DFT results

ωB97M-V//r²SCAN+rVV10 predicts that bis(cyclopentadienyl)dimethylhafnium adsorbed on methylated amorphous SiO2 (a model of SiOCH), with 2.8 Si-CH3 and 1.4 OH per nm² (1.45 nm² cell) (remark: not checked against measurements; one patch of a glass that a learned potential made; the slab may have a lower form) has a molecular adsorption energy (negative if bound) of -0.83 eV. HSE06-D3(BJ)//r²SCAN+rVV10 gives tetraisopropoxohafnium adsorbed on a full inhibitor layer of acetic acid (bound by AcOH + NH2* → C2H3O2* + NH3; 4.3 per nm²) on amorphous Si3N4 with 4.3 NH2 and 4.3 NH per 100 Å² of surface (cell footprint 1.16 nm²) (remark: not checked against measurements; crowded by its periodic images; one patch of a glass that a learned potential made; the slab has a lower form) a molecular adsorption energy (negative if bound) of -0.95 eV. optB88-vdW//r²SCAN+rVV10 predicts that ZrCl4 adsorbed on a full inhibitor layer of (dimethylamino)trimethylsilane (bound by SiMe3(NMe2) → SiC5H14N* + ½ H2; 2.0 per nm²) on bare W(110) slab (cell footprint 1.48 nm²) (remark: not checked against measurements; the inhibitors move aside, over an unknown barrier) has a molecular adsorption energy (negative if bound) of -1.54 eV. r²SCAN+rVV10 predicts that tetrakis(dimethylamido)hafnium adsorbed on a full inhibitor layer of pyridine (bound by pyridine → pyridine*; 2.5 per nm²) on bare Ru(0001) (1.57 nm² cell) (remark: not checked against measurements) has a molecular adsorption energy (negative if bound) of -0.96 eV.